First-principles data

We ran r²SCAN on Ba2AgBiO6 (C2/m) and found that its hole mass (along b) is 1.3 m_e, its hole mass (at 10° from c) is 1.6 m_e and its hole mass (at 10° from the normal to the bc plane) is 3.3 m_e.
We ran r²SCAN on BaCuAl2 (Cmcm) and found that its plasma frequency is 4.09 eV, its rms Fermi velocity is 5.71 ×10⁵ m/s, its resistivity times mean free path is 17.8 ×10⁻¹⁶ Ω m², its lowest plasma frequency is 3.29 eV, its highest plasma frequency is 4.53 eV and its resistivity times mean free path along best axis is 14.9 ×10⁻¹⁶ Ω m².
We ran r²SCAN on tetragonal CaO3Zr (P4mm, tetragonal) and found that its energy above hull is 133 meV/atom, its cohesive energy is 6.72 eV/atom and its density is 4.20 g/cm³. Experimentally, CaO3Zr (perovskite type, Pnma) has a density of 4.621 g/cm³ (X-ray cell volume).
When Cu9ZnAl2 (P4/mmm) is calculated with r²SCAN, the nearest neighbours (Cu–Al) is 2.57 Å, the nearest neighbours (Cu–Cu) is 2.57 Å and the nearest neighbours (Cu–Zn) is 2.57 Å.
When cubic SiTa (P213, cubic) is calculated with r²SCAN, the volume is 16 Å³ per atom.
We ran r²SCAN on orthorhombic Cd3Tm (Cmcm, orthorhombic) and found that its energy of formation is -0.3 eV per atom.
When orthorhombic Cu3Ni (Imm2, orthorhombic) is calculated with r²SCAN, the shear modulus is 61.4 GPa, the Young's modulus is 165 GPa, the Poisson ratio is 0.35, the density is 9.29 g/cm³, the hydrostatic bulk modulus is 179 GPa and the universal anisotropy index is 0.41.
We ran r2SCAN+U on orthorhombic F3OW (P212121, orthorhombic) and found that its hole mass (along b) is 14 m_e and its hole mass (along a) is 15 m_e.
When tetragonal CaCrF4 (I4/mcm, tetragonal) is calculated with r2SCAN+U, the site moments (Cr) is 3.09 μB.
We ran r²SCAN on tetragonal O5Pd2Y2 (P42/m, tetragonal) and found that its distance to the next valence band is 0.09 eV.
We ran r2SCAN + spin-orbit coupling on Nb(S2)(P2S6) (Cmce) and found that its valence spin splitting is 0.00 meV, its valence spin splitting coefficient α is 0.00 eV Å, its conduction spin splitting is 0.00 meV and its conduction spin splitting coefficient α is 0.00 eV Å.
We ran r2SCAN+rVV10 on trigonal InMg2Sb2 (P-3m1, trigonal) and found that its interband ε2 (3 eV) is 22 and its interband ε2 (5 eV) is 7.8.